| formula | case | functional | remark | most strongly bound state energy found, relative to the isolated reactants [eV] | reaction energy from the most strongly bound state found to the separated products [eV] |
|---|---|---|---|---|---|
| ZnF2(110) slab | ligand transfer F* + SiHCl(CH3)2 → Cl* + SiHF(CH3)2, which hands Cl to a top Zn atom (originally bonded to 5 F), surface area of 1.65 nm² per cell | RPBE//r²SCAN+rVV10 | not checked against measurements | -0.55 | 0.11 |
| InF3(01-12) slab | ligand transfer F* + GaCl3 → Cl* + GaFCl2, which hands Cl to a top In atom (originally bonded to 6 F), surface area of 1.17 nm² per cell | HSE06-D3(BJ)//r²SCAN+rVV10 | not checked against measurements | -2.19 | 2.17 |